{"formula": "AgAlSSe", "sg": "Cc", "xc": "rMS-RPBEl", "formation energy [eV per atom]": -0.63}
{"formula": "triclinic BaCu2Sb2Se6", "sg": "P-1", "xc": "PET-OMat-S (machine-learned potential)", "formation energy [eV per atom]": -0.48}
{"formula": "Be2SeTe", "sg": "I-42d", "xc": "r2SCAN", "formation energy [eV per atom]": -0.68}
{"formula": "orthorhombic magnesium orthogermanate", "sg": "Fddd", "xc": "vdW-DF2", "remark": "doubtful: it includes the strain energy of another functional's geometry", "formation energy [eV per atom]": -2.50}
{"formula": "rhombohedral AgBS2", "sg": "R3c", "xc": "PBEsol", "formation energy [eV per atom]": -0.27}
{"formula": "tetragonal PtV7", "sg": "I4/mmm", "xc": "HSE06", "remark": "doubtful: it includes the strain energy of another functional's geometry", "formation energy [eV per atom]": -0.30}
{"formula": "monoclinic C2N2Ti3V", "sg": "Cm", "xc": "r2SCAN", "formation energy [eV per atom]": -1.37}
{"formula": "melilite-type Ge2OS6Sr2Zn", "xc": "SevenNet-0 (machine-learned potential)", "formation energy [eV per atom]": -1.28}
{"formula": "cubic AuPdScZn", "sg": "F-43m", "xc": "PBEsol", "formation energy [eV per atom]": -0.70}
{"formula": "monoclinic As4Ba3Si2", "sg": "C2/c", "xc": "PET-OMat-S (machine-learned potential)", "formation energy [eV per atom]": -0.79}
{"formula": "V5B2C", "sg": "I4/mcm", "xc": "r2SCAN", "formation energy [eV per atom]": -0.63}
{"formula": "TaV5C6", "sg": "C2/m", "xc": "PET-OMAD-S (machine-learned potential)", "formation energy [eV per atom]": -0.54}
{"formula": "monoclinic AuCuF6", "sg": "P2_1/c", "xc": "PBEsol", "formation energy [eV per atom]": -1.17}
{"formula": "monoclinic O10SSeSn2", "sg": "C2", "xc": "MACE-MPA-0 (machine-learned potential)", "formation energy [eV per atom]": -1.33}
{"formula": "CdAlInO4", "sg": "Imma", "xc": "MACE-MPA-0 (machine-learned potential)", "formation energy [eV per atom]": -2.06}
{"formula": "tetragonal Al2As3Ga4P3", "sg": "P-4m2", "xc": "PBEsol", "formation energy [eV per atom]": -0.40}
{"formula": "trigonal Al2B3GaN6", "sg": "P31m", "xc": "MACE-MPA-0 (machine-learned potential)", "formation energy [eV per atom]": -0.79}
{"formula": "CaAuBiSe3", "sg": "P21/m", "xc": "r2SCAN", "remark": "doubtful: it includes the strain energy of another functional's geometry", "formation energy [eV per atom]": -0.83}
{"formula": "Y2Sc3", "sg": "I4/mmm", "xc": "AM05", "remark": "doubtful: it includes the strain energy of another functional's geometry", "formation energy [eV per atom]": 0.06}
{"formula": "orthorhombic In6Ti5", "sg": "Immm", "xc": "PET-OMat-S (machine-learned potential)", "formation energy [eV per atom]": -0.09}
{"formula": "monoclinic Au5In2", "sg": "C2/c", "xc": "SevenNet-0 (machine-learned potential)", "formation energy [eV per atom]": -0.15}
{"formula": "monoclinic As2Mo3P6W", "sg": "Cm", "xc": "LDA", "remark": "doubtful: it includes the strain energy of another functional's geometry", "formation energy [eV per atom]": -0.51}
{"formula": "Sc4AgCu2Ga", "sg": "R-3m", "xc": "PET-MAD-S 1.6 (machine-learned potential)", "formation energy [eV per atom]": -0.38}
{"formula": "tetragonal Pt4TaZn3", "sg": "P4/mmm", "xc": "PBEsol", "formation energy [eV per atom]": -0.60}
{"formula": "chalcopyrite silver aluminum selenide", "xc": "optB86b-vdW", "remark": "doubtful: it includes the strain energy of another functional's geometry", "formation energy [eV per atom]": -0.59}
{"formula": "trigonal Al2As3Ga3N3Sb", "sg": "P31m", "xc": "PET-MAD-S 1.6+D3(BJ) (machine-learned potential)", "formation energy [eV per atom]": -0.08}
{"formula": "Ti2Ta2Ru3Cu", "sg": "R3m", "xc": "PBEsol", "formation energy [eV per atom]": -0.38}
{"formula": "monoclinic LiNa4O4Ru", "sg": "C2", "xc": "r2SCAN", "formation energy [eV per atom]": -1.52}
{"formula": "trigonal In7Mg2", "sg": "P-31m", "xc": "r2SCAN", "formation energy [eV per atom]": -0.04}
{"formula": "Fe13Co2Pt", "sg": "P4/mmm", "xc": "r2SCAN", "formation energy [eV per atom]": -0.13}
{"formula": "tetragonal Ag2GaS4Sr", "sg": "I-42m", "xc": "HSE06", "remark": "doubtful: it includes the strain energy of another functional's geometry", "formation energy [eV per atom]": -0.87}
{"formula": "monoclinic Ca3Ga4Ni2", "sg": "C2/m", "xc": "PET-OMat-S (machine-learned potential)", "formation energy [eV per atom]": -0.45}